First-principles data

crystal & symmetry & functional & volume [Å³ per atom] \\
\hline
cubic LiAc₂MnO₆ & Fm-3m & r²SCAN+U & 11.9 \\
Y2Sc2C3 & C2/m & r2SCAN & 17.7 \\
tetragonal ScMgPt₅Si₂ & P4/mmm & r2SCAN & 15.8 \\
monoclinic NaTlFeCl₅ & C2/c & r²SCAN+U+rVV10 & 28.6 \\
tetragonal La₂SbN & P4/nmm & r²SCAN+rVV10 & 26.8 \\
monoclinic HfZrTiPd₄As₄ & Pm & r2SCAN & 17.6 \\
trigonal MgCdPdF₆ & P-31c & r2SCAN & 13.2 \\
rhombohedral Pb₂LaUS₆ & R3 & r²SCAN+rVV10 & 27.9 \\
orthorhombic Sr₃Mg₃Ag₈ & Immm & r2SCAN & 23.6 \\
orthorhombic ScPd₂Si₂ & Cmc2₁ & r2SCAN & 16.0 \\
orthorhombic CuPdPt₂O₆ & Cmmm & r²SCAN+U & 11.1 \\
monoclinic Sb₂As & C2/m & r²SCAN+rVV10 & 26.4 \\
Hf4Pt3Au & Pm & r2SCAN & 18.9 \\
orthorhombic MoNi₂Si₃ & Pmc2₁ & r2SCAN & 12.8 \\
trigonal NaDy(SO₄)₂·H₂O & P3₁21 & r2SCAN & 11.4 \\
ScNbS4 & C2/m & r²SCAN+rVV10 & 21.1 \\